DFT-PBEsol predicts that monoclinic W2GeSi3 (Pm) (-3% [001] uniaxial strain) has a density of states within about 0.4 eV of the Fermi level of 0.158 states/eV per atom, an energy relative to the unstrained cell of 19.31 meV/atom and a uniaxial stress, positive in tension of -15.52 GPa.